Simulation summary

At the DFT-PBEsol level, Rh2CaC2 [Fddd] shows a lowest optical phonon at the zone centre (negative if imaginary) of 106.4 cm⁻¹, an electron-phonon coupling constant λ of 0.961 and an electrons' mean free path at 300 K of 2.025 nm.
At the DFT-PBEsol level, MgPd2Zn [Cmmm] shows a Poisson's ratio (Hill average) of 0.356, a longitudinal speed of sound in a polycrystal of 4.690 km/s, a transverse speed of sound in a polycrystal of 2.218 km/s and an elastic Debye temperature of 305.1 K.
At the SOGGA11 level, Nb2O5 [C2/m] (uniaxial [100] strain of -0.8%) (remark: doubtful: it relaxed to a cell whose proportions differ from the given one's by over 8%) shows a static permittivity of 47. When unstrained Nb2O5 (amorphous) is measured, the static permittivity is 41.4 (ac value).
At the AM05 level, AgLa2Mg [Fm-3m] shows a calculated band gap of 0.0 eV.
At the r2SCAN+D3(BJ)-ATM level, LaZrPO6 [P312] shows a static permittivity of 23.
According to DFT (r2SCAN), Mo3Ni2 [C2/m] has a lowest optical phonon at the zone centre (negative if imaginary) of 129.9 cm⁻¹.
At the DFT-PBEsol level, GaAgMg2Se4 [I-42m] (+3.38% [100]/[001] shear strain) (remark: without LO-TO splitting) shows a top optical phonon of 280 cm-1.
According to DFT-PBEsol, TaNb3PN3 [Cm] has a lowest optical phonon at the zone centre (negative if imaginary) of 163.7 cm⁻¹.